Simulation summary

β-gallium oxide in C2/m, beryllium substituting for gallium, on the Ga site with 4 O neighbours at a mean 1.84 Å, net spin 1 μB at charge 0 and 0 μB at charge -1 | HSE06 | configuration-coordinate difference ΔQ between the q = 0 and q = -1 equilibrium geometries: 2.72 amu^½ Å | maximum displacement of any atom between the q = 0 and q = -1 geometries: 0.32 Å
a free-standing (100) film of 6 cation layers cut from rutile (P42/mnm) TiO2, 2×2 cell, with 1 × (3 O replaced by 2 N) on each face per 54 Å² cell | r²SCAN+rVV10 (remark: not checked against measurements; these methods wrongly put other TiO2 phases below rutile) | E_rel (ref. bulk P42/mnm rutile + free NH3 + free H2O, T = 0 K): 745.0 meV per cation
gaseous SnH3(OH), name: trihydrido(hydroxo)tin | G0W0@ωB97X-D3(BJ)//ωB97X-D3(BJ) | binding energy of occupied level 1, counted from the highest, with levels of like energy grouped: 11.1 eV
Y-doped polar orthorhombic HfO2 (Pca2₁) with Y on 6.25% of cation sites and charge-compensating vacancies on 1.56% of O sites, (111) film at -3% biaxial strain, one quasi-random Hf30Y2O63 cell, lowest unconstrained path found for polarization reversal in 32 formula units | HSE06 on r²SCAN+rVV10 geometries (remark: not checked against measurements; the path passes a structure below both polar states; the saddle is unconfirmed) | energy barrier to polarisation reversal, ΔE_b: 16.4 meV per formula unit
anatase-phase TiO2 with 1 Er substituted for Ti and 1 H inserted interstitially in a cell of 16 formula units, lowest arrangement found, stress-free, space group Pm, the ideal anatase cell's axes a ≤ b | LDA (remark: not checked against measurements; includes local shifts around the defects) | average Ti polar off-centering along a: 0.000 Å | site-averaged Ti polar displacement δ_b: 0.003 Å | polar displacement parallel to c averaged over titanium sites: 0.003 Å | polarization P from ionic displacements and formal charges: 0.8 μC cm⁻²
interstitial H in the Si3N4/Si(111) interface region, 0.6 Å into the amorphous Si3N4 from interface 1, bonded to 1 N at charge +1, bonded to 1 Si at charge -1, Fermi level at the VBM of Si, against H2 molecules | HISS (remark: one site in one model; its depth differs with its charge; not checked against measurements) | ΔH_f (q = +1): -2.14 eV
gaseous MoCl5(NiPr2)⁻, doublet, anion of: pentachloro(diisopropylamido)molybdenum | ωB97X-D3(BJ) | ZPE: 5.565 eV
the reaction NH* → H* + N* on Rh(211) precovered with 9.4 NH per nm², 1.07 nm² cell | rev-vdW-DF2 (remark: this method missed its lab check on clean surfaces' barriers) | activation barrier relative to the adsorbed reactant: 0.78 eV | transition-state destabilization relative to the clean surface, both energies referenced to the gas (positive = less stable): 1.06 eV
amorphous phase of In-Ga-Zn-O with 1:1:2 cation stoichiometry, Ga atom (with a share of the trapped electrons; neighbours O at 1.87, 1.93 and 2.00 Å; nearest metal In at 2.74 Å; 2.22 Å from the defect) at an O vacancy holding one H (charge -1; as H on metal; the missing O was bonded to 1 In, 1 Ga and 2 Zn; nearest metals In at 2.0 Å, Zn at 2.0 Å, Zn at 2.1 Å, Ga at 2.2 Å and Zn at 3.4 Å) | HSE06 ΔSCF on r²SCAN geometries (remark: not checked against measurements; a learned potential made the glass; metals trap two of the electrons, and in HSE06 such forms are almost never as stable as charge +1; without the cell's charged background, about 0.2 eV higher per unit of positive charge) | gallium 2p core-level binding energy minus its mean value in the film without defects: -0.16 eV
adsorbed HCOO on Mo(110) with preadsorbed CH2CHCHCH2 at 1.8 per nm², 1.12 nm² cell | RPBE//rev-vdW-DF2 (remark: the same calculation in rev-vdW-DF2 missed its lab check on clean surfaces; the layer has a lower arrangement that the search missed) | formation energy (gas-phase references: H2O, CH4, H2): 0.94 eV | ΔE_ads relative to the clean surface (positive = weaker adsorption): -0.04 eV
PdSi (palladium monosilicide) in Pnma, free-standing (010) nanofilm (thickness 0.86 nm), 5 atomic layers | r2SCAN (remark: not checked against measurements) | per-atom excess energy E_exc vs. bulk (0 K): 0.312 eV atom⁻¹ | energy relative to bulk, normalised to the nominal surface area (T = 0 K): 1.46 J m-2
fluorinated α-phase Al2O3(0001), 5.1 terminal and 5.1 bridging fluorine atoms per square nanometre, recoil ejection of Al from the surface, kick along the outward normal to the Al atom, which has 5 Al-O and 1 Al-F bonds to the surface and lies 3.24 Å below the highest atom, 1.37 nm² cell at 0 K | r²SCAN molecular dynamics (remark: not checked against measurements; it probably comes clear as an ion, and the cost of making it neutral is counted; it probably has to squeeze past another atom) | threshold energy for recoil ejection: 24.6 eV | recoil threshold in units of the frozen-atom removal energy: 1.47
BP:Mg (F-43m, [Mg] = 1.3×10²¹ cm⁻³, 3.12% of the B sublattice), periodic array of neutral dopants, at the undoped r2SCAN lattice | r2SCAN (remark: not checked against measurements) | average relative change in lattice parameter for an unconstrained cell: 0.829 % | lattice strain Δa/a_0 normalised by the number of dopant atoms per unit volume: 6.19 Å^3 | computed change in E_g due only to the lattice strain from the dopants: 0.034 eV
CuAl2 (copper dialuminide) in I4/mcm, substitutional-interstitial Ti-N pair (Ti on the Al site), θ phase structure, 96-site supercell, 3.99 Å apart, sharing no host neighbours, N beside 4 Al | r2SCAN | minimum N-Al distance: 1.87 Å
wurtzite gallium nitride in P6_3mc, defect pair of interstitial beryllium and iron substituting for gallium, charge +1, spin 2, about Cs symmetry, nucleus: Ga with 4 N at 1.88 to 2.02 Å and 1 Be at 2.27 Å, 3.6 Å from the atom with the most spin, mean of 2 alike | HSE06 (remark: the isotropic part lacks core polarization) | ⁶⁹Ga isotropic hyperfine coupling: 6.75 MHz | b(⁶⁹Ga) (axial hf term, A∥ = a + 2b): 0.65 MHz
S substituting for Cu at the Al-terminated θ-CuAl2(001)/bilayer graphene coincidence interface, one solute atom per 1.08 nm², matched at 3:20 surface cells, rotated by 15°, graphene strained by 3.5% and -0.4% | rev-vdW-DF2 (remark: not checked against measurements; an idealized interface, with no sites tried inside the graphene; the solute relaxes over 1 Å off that site) | segregation energy from its most stable form, off the lattice sites beside an empty Cu site, in bulk CuAl2 (negative if bound) (most stable site): -1.52 eV
clean surface of InGaZnO4 in the amorphous phase, C atom (in C4H12HfN2; bonded to 3 H and N; one of 4 alike) of the adsorbed product of the step Hf(NMe2)3* → Hf(NMe2)2* + NMe2* (earlier: Hf(NMe2)4 dissociates at its bond to NMe2), coverage 0.86 per nm² | r²SCAN+rVV10 (remark: one small patch, and a learned potential made the glass; the product may have lower forms) | minimum bond distance r_min(C–H): 1.09 Å | longest C–H bond length: 1.10 Å | C-N bond distance: 1.45 Å | vertical offset Δz from the highest non-H atom of the pre-adsorption surface: 3.0 Å
N vacancy near the interface of SiO2 on polar GaN surfaces, 3.2 Å into the GaN from interface 2, the N face, (000-1), of GaN against SiO2, at a site bonded to 4 Ga, Fermi level at the VBM of GaN, against N2 molecules | r2SCAN (remark: one site in one model; not converged with the cell's size; not checked against measurements) | ΔH_f (q = +3): 0.98 eV | ΔH_f (q = +2): 1.33 eV
N on O's site with added F near the interface of amorphous SiO2 on amorphous InGaZnO4, 3.0 Å into the amorphous InGaZnO4 from interface 1 | TASK (remark: one site in one model; shallow levels aren't counted; includes a wider rearrangement of the stack; its depth differs with its charge) | stable charge state at the VBM of amorphous InGaZnO4: 4 e | q at E_F = E_CBM of amorphous InGaZnO4: -2 e
[Co(NO3)2(H2O)4]+ (solvent: water), octahedral, singlet, ligand bound by 2 O; ligand, in any protonation state: nitrate | B3LYP-D4/C-PCM with no outer waters | highest harmonic frequency: 3762 1/cm
O dangling bond (backed by one Si) with Cl in place of the O near the interface of SiO2 on Si0.5Ge0.5(001) strained to Si, 5.5 Å into the amorphous SiO2 from interface 1 | HSE06 (remark: one site in one model; not checked against measurements) | E_pass with Cl2 and O2 molecules, E_F at midgap of Si0.5Ge0.5, negative means exothermic: -0.16 eV
SiBr3CH3* dissociation to SiBr3* and CH3* on the Si termination of ZrSi2(021) (c < a < b setting) | harmonic transition-state theory on RPBE//rev-vdW-DF2 (remark: only an estimate, as no saddle converged; further bonds break past the saddle) | log10 of the reverse rate constant in s⁻¹ at 300 °C, per site at unit coverages: -8.9 | log10 of the fraction of gas-phase collisions with the surface that lead to reaction at 300 °C: -22.8
WSi2 (tungsten disilicide) in I4/mmm, hafnium substituting for tungsten, rich limits set by the pure elements or spontaneous vacancies, ignoring other compounds | PBEsol on r²SCAN geometries (remark: not checked against measurements; may not be converged with the cell's size) | solution energy of Hf under W-rich conditions, relative to bulk Hf: 0.34 eV | solution energy of Hf under Si-rich conditions, relative to bulk Hf: -1.00 eV
the reaction cyclo[CCHCHCHCHCH]* → cyclo[CCCHCHCHCH]* + H* on Pt(111) | RPBE//rev-vdW-DF2 | activation barrier relative to the adsorbed reactant: 0.32 eV